When a Zn atom (bonded to 4 O; 3.52 Å from the defect) at an O vacancy (charge +2; the missing O was bonded to 3 In and 1 Zn; nearest metals In at 2.2 Å, In at 2.4 Å, In at 2.8 Å, In at 3.3 Å and Zn at 3.5 Å) in InGaZnO₄ (amorphous, low density, 5.53 g/cm³) is calculated with r2SCAN (remark: such values missed their lab check; a learned potential made the glass; includes a lasting rearrangement of the glass; the sign means little, as η is near 1), the zinc-67 quadrupolar coupling C_Q is -21.1 MHz and the asymmetry parameter η of the electric field gradient tensor is 0.91.
When a Zn atom (bonded to 5 O; 3.66 Å from the defect) at interstitial H (charge -1; as a hydroxyl; nearest metals Ga at 2.4 Å, Zn at 2.5 Å, In at 3.1 Å, Ga at 3.4 Å and Zn at 3.7 Å) in amorphous oxide with a metal composition of In:Ga:Zn = 1:3:2 is calculated with HSE06 on r2SCAN geometries (remark: such values missed their lab check; a learned potential made the glass; it may ionize in a larger cell; metals trap two of the electrons, and in HSE06 such forms are almost never as stable as charge +1), the zinc-67 quadrupolar coupling C_Q is -13.7 MHz.
When a Zn atom (bonded to 4 O at 1.92 to 1.99 Å) in amorphous In-Ga-Zn oxide (In:Ga:Zn = 5:1:3) (defect-free, quenched sample 4) is calculated with r2SCAN with semicore states (remark: such values missed their lab check; a learned potential made the glass), the zinc-67 quadrupolar coupling C_Q is 17.2 MHz.
When a Zn atom (bonded to 4 O; to 5 O without the defect; 3.80 Å from the defect) at an O vacancy holding one H (charge +1; as H on metal; the missing O was bonded to 1 In, 1 Ga and 1 Zn; nearest metals Zn at 1.8 Å, Ga at 2.0 Å, In at 2.7 Å, Zn at 3.3 Å and Zn at 3.4 Å) in amorphous oxide with a metal composition of In:Ga:Zn = 5:1:6 is calculated with r2SCAN (remark: such values missed their lab check; a learned potential made the glass), the zinc-67 quadrupolar coupling C_Q is 17.5 MHz and the asymmetry parameter η of the electric field gradient tensor is 0.75.